Simulation summary

crystal	symmetry	case	theory	remark	result
luzonite AlGa₃As₄	-	point defect Pb(Ga), ordered alloy	HSE	a charge may not be stable; this method missed its lab check	minimum stable charge q_min -1 e
Si(100)(2×1) with H–Si–Si–H dimers after replacement of H by I to a coverage of 5.1 × 10¹⁴ atoms/cm²	-	recoil ejection of I from the surface, outermost I atom with 1 I-Si bond to the surface, 4.136 eV recoil along the outward surface normal, 1.18 nm² cell, 0 K, single trajectory	r2SCAN molecular dynamics	-	mag. moment on the I (atomic spheres, 22.79 fs) 0.00 μ_B; mag. moment on the I (atomic spheres, 44.79 fs) 0.00 μ_B; mag. moment on the I (atomic spheres, 73.39 fs) 0.00 μ_B; mag. moment on the I (atomic spheres, 112.99 fs) 0.00 μ_B; mag. moment on the I (atomic spheres, 165.79 fs) 0.42 μ_B
wurtzite aluminum nitride	-	Hf(Al)–Zr(Al) center, charge +1, spin 1/2, about C1 symmetry, nucleus: Al with 4 N at 1.86 to 1.90 Å, 5.4 Å from the atom with the most spin	HSE	the isotropic part lacks core polarization	isotropic hyperfine parameter a for ²⁷Al 15.9 MHz; axial part b of the aluminum-27 hyperfine interaction (A∥ = A_iso + 2b) 0.84 MHz
an extra Y atom in amorphous Ta3N5	-	charge +3, mean over cells	HSE06 on r2SCAN geometries	not checked against measurements; a learned potential made the glass; a lower path may be missing	ΔE‡ for 10 Å migration from the lowest-energy site 4.74 eV
zinc blende cadmium telluride	#216	v(Te)–Hᵢ center, lowest-energy configuration for each charge state	HSE	not checked against measurements	relaxation volume of the defect with charge +1, electron chemical potential at the VBM 0.5 Å^3; ΔV_rel (q = +1, E_F = E_C) 14.2 Å^3; biaxial strain coefficient of the defect formation energy ((001) plane, tensile positive), lowest value over all orientations, charge state +1, Fermi energy at the valence-band edge -21 meV/%; max. slope of formation energy vs. (001) biaxial tensile strain across orientational variants of the defect, q = +1, E_F = VBM 39 meV/%; strain derivative of the defect formation energy for uniaxial stress along [110] (tensile strain positive), charge state +1, E_F at the VBM, minimum over defect orientations -15 meV/%; strain coefficient of the formation energy (tension positive) for uniaxial loading along [110] with free lateral relaxation, most positive over orientations, charge +1, Fermi level at E_V 54 meV/%
F adatom on Rh(100)	-	-	transition-state theory on RPBE with r2SCAN+rVV10's prefactor	the same calculation in r2SCAN+rVV10 missed its lab check on barriers	single-path hopping rate in the most favorable direction at 25 °C 6.6e+09 s⁻¹; single-path hopping rate in the most favorable direction at 100 °C 2.6e+10 s⁻¹; single-path hopping rate in the most favorable direction at 250 °C 1.3e+11 s⁻¹; single-path hopping rate in the most favorable direction at 400 °C 3.2e+11 s⁻¹
zinc-blende SiGe	F-43m	Cu on Si's site, an ordered alloy, net spin 0 μB at charge -1 and 1 μB at charge -2	HISS	the spin is unsure; such barriers missed their lab check, and real ones can be far lower	classical barrier for electron capture at charge state -1 (configuration-coordinate diagram) 0.61 eV; Marcus-theory energy barrier to electron capture, initial charge -1 0.49 eV; E_b (Marcus), hole capture, q = -2 1.36 eV
single V atom on freestanding monolayer 1H-WSe₂ with one W and three adjacent Se atoms removed from the upper face	-	adsorption from the upper side, 77 sheet atoms per supercell	r2SCAN+rVV10	-	HOMO energy relative to the vacuum level on the atom's side -5.34 eV; ε_LUMO relative to E_vac on the atom's side -4.95 eV
2×1-reconstructed clean Si(001) surface at −3.0% biaxial in-plane strain	-	neutral In atom on Si's site, 2.22 nm² surface cell	r2SCAN+rVV10	includes a rearrangement of the surface	mean host–In bond length for substitutional In in the fourth atomic layer under a dimer row 2.58 Å
beta-gallium oxide	#12	point defect Ir(Ga), Ga sublattice position coordinated by 6 O atoms, mean separation 2.00 Å, total spin magnetization 2 μB (charge state +2), 1 μB (charge state +1)	HISS + one-dimensional multiphonon theory with HSE06 coupling	the host also self-traps holes; other routes probably dominate; the repulsion is overstated; such values missed their lab check badly, and real capture can be far faster	σ_p (direct multiphonon, 300 K, q = +1) 2.9e-23 cm²
Al7BN8	Cm	Co on Al's site, an ordered alloy, on the 4b site with 4 N neighbours at a mean 1.90 Å	r²SCAN	-	QTAIM charge of the Co atom with the defect in the +3 charge state 1.25 e; QTAIM charge of the Co atom with the defect in the +2 charge state 1.30 e; QTAIM charge of the Co atom with the defect in the 0 charge state 1.31 e; QTAIM charge of the Co atom with the defect in the -1 charge state 1.06 e; QTAIM charge of the Co atom with the defect in the -2 charge state 0.58 e
reaction Ru(CH2CHCH2)2(cod)* → Ru(CH2CHCH2)(cod)* + CH2CHCH2* on Ru(0001) precovered with 10.1 H per nm²	-	1.59 nm² cell, cod: 1,5-cyclooctadiene	optB88-vdW//rev-vdW-DF2	the same calculation in rev-vdW-DF2 missed its lab check on clean surfaces' barriers; the search may have missed a lower arrangement of the layer	activation energy (E_a) relative to the adsorbed reactant state 0.71 eV
vacuum-separated Hf₀.₅Zr₀.₅O₂ (110) slab containing 4 cation planes and constructed from the nonpolar orthorhombic structure (space group Pbcn)	-	Miller indices referred to a 5.0 × 5.7 × 5.2 Å cell, alternating Hf and Zr planes, 3 H₂O adsorbed per 39 Å² cell on each surface	r2SCAN+rVV10	this method missed its lab check; it may have no barrier to the lower form; only metastable	surface energy γ (mean of both faces, relative to the crystal and free H2O at 0 K) -0.3 J m⁻²; energy of adsorption on the initially bare film, per H₂O (negative when energetically favoured) -1.646 eV
(101)-oriented alpha-cristobalite SiO₂ with 4.9 Q3 Si-OH surface sites per nm²	-	band of the antisymmetric Hf-O stretch of O bonded to C and Hf (one mode per cell) at the reacting site after the step O-H* + Hf(OEt)4 → O-Hf(OEt)3* + EtOH, cell area 1.6 nm²	GGA-PBEsol	the product may have lower forms	mean bond length ⟨r⟩ of the stretching bonds 1.921 Å
vacuum-separated HfO₂ (011) slab containing 3 cation planes and constructed from the nonpolar orthorhombic structure (space group Pbcn)	-	Miller indices referred to a 4.9 × 5.7 × 5.2 Å cell, clean surface	r2SCAN+rVV10	not checked against measurements; it may have no barrier to the lower form; only metastable	surface energy γ (mean of both faces) 2.2 J m⁻²; ΔE vs. bulk monoclinic (P21/c) 1870.3 meV per cation; E − E_min (E_min: lowest energy found for this film) 318 meV per cation; absolute vacuum-level difference between the two surfaces 0.14 eV
bixbyite In2O3	Ia-3	Ir on In's site, on the In site with 6 O neighbours at a mean 2.18 Å, net spin 2 μB at charge +2 and 1 μB at charge +1	HISS	such values missed their lab check	full width at half maximum of the emission band at 0 K for electron capture at charge +2 0.51 eV
gaseous PtF3	-	name: platinum trifluoride	G0W0@ωB97X-D3(BJ)//ωB97X-D3(BJ)	not checked against measurements	binding energy of occupied level 1, counted from the highest, with levels of like energy grouped 11.8 eV; binding energy of occupied level 2, counted from the highest, with levels of like energy grouped 12.1 eV; binding energy of occupied level 3, counted from the highest, with levels of like energy grouped 12.6 eV; binding energy of occupied level 4, counted from the highest, with levels of like energy grouped 12.6 eV; binding energy of occupied level 5, counted from the highest, with levels of like energy grouped 12.8 eV; binding energy of occupied level 6, counted from the highest, with levels of like energy grouped 13.0 eV
Hf₀.₅Zr₀.₅O₂ + 3.12 at.% Sr (cation basis), orthorhombic Pbca, antipolar, with 1.56% of O sites empty to balance the dopant charge	-	in-plane lattice fixed to the polar phase's (001) plane at +1% biaxial strain, most stable orientation of this phase, one Zr₁₆Hf₁₅SrO₆₃ special quasirandom structure	GGA-PBEsol	not checked against measurements	ΔE relative to the polar Pca2_1 film -17.8 meV per formula unit
reaction of adsorbed NiCl₂ with adsorbed hydrogen to form adsorbed NiCl and adsorbed HCl on Ni/Si-terminated NiSi(111) carrying 2.6 preadsorbed H atoms per nm²	-	surface cell area 1.16 nm²	r2SCAN+rVV10//rev-vdW-DF2	the same calculation in rev-vdW-DF2 missed its lab check on clean surfaces' barriers; the layer rearranges into a higher form than its reference, and a lower one may exist; the clean surface's value is doubtful; the barrier may be too low, as DFT didn't follow the whole path	difference in gas-referenced transition-state energy between the covered and clean surfaces (covered − clean) 0.56 eV
adsorbate-free cubic-phase TaN(100) with structural distortion	-	N atom (in C12H30N4W; bonded to 2 C and W) of reacted W(NtBu)2(NMe2)2 (split into C10H24N3W (on N and Ta) and C2H6N (on Ta)), adsorption density 0.65 nm⁻²	r2SCAN+rVV10	the thin slab distorts; the surface is metastable, as it has a lower form; other products may be lower	r(N-C) 1.45 Å; r(N-W) 1.98 Å; height relative to the topmost heavy atom of the surface before adsorption 3.0 Å
platinum dialuminide	#225	bound P–vacancy pair, with the vacancy on the Pt site,, P coordinated by 8 Al, vacancy formation energy included, P referenced to P2 gas and removed Pt to elemental Pt	PBEsol on rescaled r2SCAN geometries	not checked against measurements	solution energy without ZPE correction -0.07 eV; solution energy including r2SCAN zero-point energy -0.05 eV
beryllium selenide	#216	tensile loading in the [111] direction, uniaxial stress state	r²SCAN	-	strain energy at 1% tensile strain 0.9 meV atom⁻¹; strain energy at 2.5% tensile strain 5.3 meV atom⁻¹; strain energy at 5% tensile strain 20.3 meV atom⁻¹; strain energy at 7.5% tensile strain 43.5 meV atom⁻¹; strain energy at 10% tensile strain 72.9 meV atom⁻¹; strain energy at 12.5% tensile strain 105.6 meV atom⁻¹
zinc-blende InP	F-43m	Se on P's site next to a vacancy of In, in its lowest form at each charge	DD-r2SCAN	-	relaxation volume of the defect with charge -1, electron chemical potential at the VBM -10.5 Å^3; ΔV_rel (q = -1, E_F = E_C) -24.5 Å^3; biaxial strain coefficient of the defect formation energy ((001) plane, tensile positive), lowest value over all orientations, charge state -1, Fermi energy at the valence-band edge 31 meV/%; max. slope of formation energy vs. (001) biaxial tensile strain across orientational variants of the defect, q = -1, E_F = VBM 48 meV/%; strain derivative of the defect formation energy for uniaxial stress along [110] (tensile strain positive), charge state -1, E_F at the VBM, minimum over defect orientations 6 meV/%; strain coefficient of the formation energy (tension positive) for uniaxial loading along [110] with free lateral relaxation, most positive over orientations, charge -1, Fermi level at E_V 38 meV/%
amorphous InGaZnO4	-	In atom (bonded to 6 O; 3.50 Å from the defect) at an O vacancy (charge +2; the missing O was bonded to 2 In and 2 Ga; nearest metals In at 2.2 Å, Ga at 2.3 Å, Ga at 2.4 Å, In at 2.7 Å and Ga at 3.3 Å)	HSE06 on r2SCAN geometries	such values missed their lab check, which had only other elements; a learned potential made the glass	C_Q (e²qQ/h) of ¹¹⁵In 188 MHz